Computed values

formula  symmetry  case  theory  remark  result
In-Ga-Zn oxide (amorphous, 2:3:1 metal atomic ratio)  -  O atom (bonded to 2 In, 1 Ga and 1 Zn at 1.92 to 2.36 Å), defect-free, melt-quenched sample 6  HSE06 on r²SCAN geometries  such values missed their lab check; a learned potential made the glass; the sign means little, as η is near 1  nuclear quadrupole coupling constant C_Q of ¹⁷O 1.31 MHz
magnesium monoxide  Fm3̄m  H interstitial defect, M_tot = 0 μ_B at q = +1, M_tot = 1 μ_B at q = 0  DD-r²SCAN  one charge is never the lowest (negative U); one vibration describes it poorly; from an extrapolated curve; such values missed their lab check  dimensionless Huang–Rhys coupling constant S for the defect relaxing in charge state 0 from its charge +1 geometry 47
interstitial H in amorphous In-Si-Zn oxide (In:Si:Zn = 3:1:2)  -  -  HSE06  a learned potential made the glass; not checked against measurements; the RPA puts such levels lower in energy  σ[ε(+1/-1)] across samples (lowest-energy site for each q, only the hydride for q = -1) 0.14 eV
reactant adduct in the vapor-phase protolysis step RuF₅ + CH₃CH₂OH → Ru(CH₃CH₂O)F₄ + HF  -  multiplicity = 4  PW6B95-D3(BJ)//ωB97X-D3(BJ)  not checked against measurements  enthalpy minus the summed enthalpies of the isolated reactants, all at 298 K -162.2 kJ/mol
amorphous Si₃N₄ surface with 4.3 NH₂ and 4.3 NH groups per nm²  -  F atom (in a molecule with no bond to the surface; bonded to C; one of 6 alike) of intact adsorbed hexafluoroacetylacetone (enol), coverage 0.86 × 10¹⁴ cm⁻²  PBEsol ΔSCF on r²SCAN+rVV10 geometries  its lab check passed, but had no case like this; one small patch, and a learned potential made the glass; the surface is metastable, as it has a lower form; at best metastable, as a reacted form is lower; less sure, as electrons probably drifted into a level that the hole pulls down  F 1s core ionization energy (relative to the vacuum level of the surface with no adsorbate, calibrated using one experimental peak) 692.74 eV
a shorted capacitor of polar (Pca21) Hf0.5Zr0.5O2 (001) between Ta-ended TaN(111) electrodes  -  8 cation planes thick, ordered alloy, rock-salt TaN strained to fit the film, abrupt single-domain model, polarization counted from cubic fluorite, with 1/2 O removed and 1/2 N added for each outermost cation at its top interface, polarized away from the top interface  r²SCAN+rVV10  not checked against measurements; an electrode reconstructed; an electrode reconstructed in the reference capacitor; includes any change in the interface's reconstruction  energy change from the stoichiometric interface (relative to O2 and N2 at 0 K, uncorrected) 0.94 eV per O replaced
reaction MoH2(EtCp)2* + H* → MoH2(EtCp)* + EtCpH* on Mo(110)  -  EtCpH: 1-ethylcyclopentadiene  harmonic transition-state theory on optB88-vdW//rev-vdW-DF2  the same calculation in rev-vdW-DF2 missed its lab check on barriers; an adsorbate's ring lies on the surface, and has nearly left its metal; a much lower path may exist; only an estimate, as no saddle converged  base-10 logarithm of the per-site forward rate constant in s⁻¹ at 200 °C and unit coverages -11.5; base-10 logarithm of the per-site forward rate constant in s⁻¹ at 300 °C and unit coverages -7.1; base-10 logarithm of the per-site forward rate constant in s⁻¹ at 400 °C and unit coverages -4.1
the reaction SiH4* + F* → SiH3* + HF* on Si-terminated tetragonal MoSi2(112) precovered with 16.9 F per nm²  -  1.24 nm² cell  optB88-vdW//rev-vdW-DF2  the same calculation in rev-vdW-DF2 missed its lab check on clean surfaces' barriers; the surface itself rearranges; the layer rearranges into a higher form than its reference, and a lower one may exist; the layer has a lower arrangement that the search missed; the layer rearranges into a lower form than its reference; may include a further rebuilding of the surface; the barrier may be too low, as DFT didn't follow the whole path  reverse barrier referenced to the products adsorbed separately 1.57 eV